Computed values

monoclinic Ti2MnNa2Te6 (C2/m) | r2SCAN+rVV10 | sizes of spin moments (with spin-orbit coupling, Mn): 4.26 μB | sizes of spin moments (with spin-orbit coupling, Ti): 0.36 μB | net spin moment (with spin-orbit coupling): 5.05 μB per formula unit
orthorhombic InEuI3 (Cmcm) | r2SCAN+rVV10 shifted to the HSE06 gap | refractive index at long wavelengths: 2.07 | electronic permittivity: 4.30 | refractive index at 589 nm: 2.16 | birefringence at long wavelengths: 0.061 | birefringence at 589 nm: 0.079 | Abbe number: 15